{"compound": "Zr3TiO8", "space_group": "I-42m", "method": "GGA-PBEsol", "remark": "doubtful: the cell and its end members may not have kept one structure", "ΔH_mix relative to ZrO2 (P42/nmc) and TiO2 (P42/nmc) [meV atom⁻¹]": -23.63}